amorphous InGaZnO4 of low density (5.53 g/cm³), In atom (neighbours O at 2.05, 2.11, 2.16, 2.20, 2.23 and 2.37 Å; nearest metal Zn at 2.97 Å), defect-free, quenched sample 7 | DFT-r2SCAN (remark: not checked against measurements; a learned potential made the glass) | initial-state In 1s binding-energy shift (relative to its element's mean in the defect-free film): -0.09 eV
a-InGaZnO (In:Ga:Zn = 1:2:1), In atom (neighbours O at 2.06, 2.10, 2.11, 2.25 and 2.25 Å; nearest metal Zn at 3.14 Å), defect-free, quenched sample 3 | DFT-r2SCAN (remark: not checked against measurements; a learned potential made the glass) | initial-state In 1s binding-energy shift (relative to its element's mean in the defect-free film): 0.02 eV
amorphous In-Ga-Zn oxide (In:Ga:Zn = 10:1:1), In atom (with a share of the trapped electrons; neighbours O at 2.06, 2.14 and 2.19 Å; nearest metal In at 3.07 Å; 3.76 Å from the defect) at interstitial H (charge -1; as a hydroxyl; nearest metals In at 2.6 Å, In at 2.7 Å, In at 2.7 Å, In at 2.8 Å and In at 2.9 Å) | DFT-r2SCAN (remark: not checked against measurements; a learned potential made the glass; it may ionize in a larger cell; metals trap two of the electrons, and in HSE06 such forms are almost never as stable as charge +1; without the cell's charged background, about 0.2 eV higher per unit of positive charge; with the core hole its sign may differ) | initial-state In 1s binding-energy shift (relative to its element's mean in the defect-free film): 0.43 eV | initial-state In 1s binding-energy shift (relative to the same atom without the defect): 0.38 eV
amorphous In-Ga-Zn oxide (In:Ga:Zn = 4:1:1), In atom (bonded to 6 O; 3.74 Å from the defect) at interstitial H (charge -1; as a hydroxyl; nearest metals Ga at 2.5 Å, In at 2.6 Å, In at 2.7 Å, Ga at 2.8 Å and In at 3.1 Å) | DFT-r2SCAN (remark: not checked against measurements; a learned potential made the glass; metals trap two of the electrons, and in HSE06 such forms are almost never as stable as charge +1; includes a lasting rearrangement of the glass; without the cell's charged background, about 0.2 eV higher per unit of positive charge; with the core hole its sign may differ) | initial-state In 1s binding-energy shift (relative to its element's mean in the defect-free film): 0.13 eV | initial-state In 1s binding-energy shift (relative to the same atom without the defect): 0.16 eV
a-InGaZnO (In:Ga:Zn = 4:2:3), In atom (bonded to 6 O; 2.60 Å from the defect) at interstitial H (charge -1; as a hydroxyl; nearest metals Zn at 2.4 Å, In at 2.6 Å, In at 2.6 Å, In at 3.0 Å and In at 3.0 Å) | DFT-r2SCAN (remark: not checked against measurements; a learned potential made the glass; it may ionize in a larger cell; metals trap two of the electrons, and in HSE06 such forms are almost never as stable as charge +1; includes a lasting rearrangement of the glass; without the cell's charged background, about 0.2 eV higher per unit of positive charge; with the core hole its sign may differ) | initial-state In 1s binding-energy shift (relative to its element's mean in the defect-free film): 0.01 eV | initial-state In 1s binding-energy shift (relative to the same atom without the defect): -0.05 eV
a-InGaZnO (In:Ga:Zn = 5:1:3), In atom (bonded to 6 O; 3.04 Å from the defect) at an O vacancy holding two H (charge +2; as one H on metal and a hydroxyl; the missing O was bonded to 3 In and 1 Zn; nearest metals In at 2.1 Å, In at 2.1 Å, In at 2.6 Å, Zn at 2.7 Å and In at 3.6 Å) | DFT-r2SCAN (remark: not checked against measurements; a learned potential made the glass; includes a lasting rearrangement of the glass; without the cell's charged background, about 0.2 eV higher per unit of positive charge; with the core hole its sign may differ) | initial-state In 1s binding-energy shift (relative to its element's mean in the defect-free film): 0.05 eV | initial-state In 1s binding-energy shift (relative to the same atom without the defect): 0.00 eV
amorphous In-Ga-Zn oxide (In:Ga:Zn = 3:1:1), In atom (bonded to 5 O; to 6 O without the defect; 2.42 Å from the defect) at an O vacancy (charge +2; the missing O was bonded to 2 In and 2 Zn; nearest metals Zn at 2.2 Å, In at 2.4 Å, In at 2.5 Å, Zn at 2.7 Å and Ga at 3.4 Å) | DFT-r2SCAN (remark: not checked against measurements; a learned potential made the glass; without the cell's charged background, about 0.2 eV higher per unit of positive charge; with the core hole its sign may differ) | initial-state In 1s binding-energy shift (relative to its element's mean in the defect-free film): -0.11 eV | initial-state In 1s binding-energy shift (relative to the same atom without the defect): 0.32 eV
amorphous In-Ga-Zn oxide (In:Ga:Zn = 2:1:2), In atom (bonded to 5 O; 3.91 Å from the defect) at an O vacancy (charge 0; the missing O was bonded to 1 In, 1 Ga and 2 Zn; nearest metals Zn at 1.5 Å, Ga at 1.7 Å, In at 1.9 Å, Zn at 2.6 Å and Zn at 3.6 Å) | DFT-r2SCAN (remark: not checked against measurements; a learned potential made the glass; with the core hole its sign may differ) | initial-state In 1s binding-energy shift (relative to its element's mean in the defect-free film): 0.05 eV | initial-state In 1s binding-energy shift (relative to the same atom without the defect): -0.05 eV
non-crystalline In2O3, In atom (bonded to 6 O; 2.79 Å from the defect) at interstitial H (charge +1; as a hydroxyl; nearest metals In at 2.4 Å, In at 2.4 Å, In at 2.8 Å, In at 2.9 Å and In at 3.3 Å) | DFT-r2SCAN (remark: not checked against measurements; a learned potential made the glass; without the cell's charged background, about 0.2 eV higher per unit of positive charge; with the core hole its sign may differ) | initial-state In 1s binding-energy shift (relative to its element's mean in the defect-free film): -0.03 eV | initial-state In 1s binding-energy shift (relative to the same atom without the defect): 0.05 eV
non-crystalline In-Zn oxide of metal composition In:Zn = 5:1, In atom (bonded to 5 O; 3.69 Å from the defect) at an O vacancy holding one H (charge +1; as H on metal; the missing O was bonded to 3 In and 1 Zn; nearest metals In at 2.0 Å, Zn at 2.5 Å, In at 2.6 Å, In at 2.8 Å and In at 3.0 Å) | DFT-r2SCAN (remark: not checked against measurements; a learned potential made the glass; without the cell's charged background, about 0.2 eV higher per unit of positive charge; with the core hole its sign may differ) | initial-state In 1s binding-energy shift (relative to its element's mean in the defect-free film): 0.20 eV | initial-state In 1s binding-energy shift (relative to the same atom without the defect): 0.18 eV
amorphous In-Ga-Zn oxide (In:Ga:Zn = 2:1:3), In atom (bonded to 6 O; 3.00 Å from the defect) at an O vacancy holding two H (charge +2; as one H on metal and a hydroxyl; the missing O was bonded to 1 In and 2 Zn; nearest metals Zn at 1.9 Å, In at 2.2 Å, Zn at 2.4 Å, In at 3.1 Å and Zn at 3.6 Å) | DFT-r2SCAN (remark: not checked against measurements; a learned potential made the glass; without the cell's charged background, about 0.2 eV higher per unit of positive charge; with the core hole its sign may differ) | initial-state In 1s binding-energy shift (relative to its element's mean in the defect-free film): 0.19 eV | initial-state In 1s binding-energy shift (relative to the same atom without the defect): 0.35 eV
a-InGaZnO (In:Ga:Zn = 5:1:6), In atom (bonded to 6 O; to 5 O without the defect; 3.69 Å from the defect) at an O vacancy holding one H (charge -1; as H on metal; the missing O was bonded to 1 In, 1 Ga and 1 Zn; nearest metals In at 1.7 Å, In at 2.0 Å, In at 2.3 Å, Zn at 2.3 Å and Zn at 3.7 Å) | DFT-r2SCAN (remark: not checked against measurements; a learned potential made the glass; the structure isn't a minimum in HSE06; metals trap two of the electrons, and in HSE06 such forms are almost never as stable as charge +1; without the cell's charged background, about 0.2 eV higher per unit of positive charge; with the core hole its sign may differ) | initial-state In 1s binding-energy shift (relative to its element's mean in the defect-free film): -0.31 eV | initial-state In 1s binding-energy shift (relative to the same atom without the defect): -0.35 eV